Simulation summary

Calculations on the band of the scissor of CH2 bonded to C and N (mixed with the antisymmetric deformation of CH3 bonded to C; one mode per cell) at the reacting site before the step O-Hf(NEtMe)(OH)2* + H2O → O-Hf(OH)3* + HNEtMe (earlier: Hf(NEtMe)4 binds at O-H and loses NEtMe as HNEtMe, then H2O replaces the grafted group's NEtMe with OH, releasing HNEtMe (twice)) on α-cristobalite SiO2(101) with 4.9 single silanols per nm² (1.6 nm² cell) with DFT-PBEsol (remark: such values missed their lab check in r2SCAN+rVV10) yield a wave number (harmonic) of 1402 cm^-1.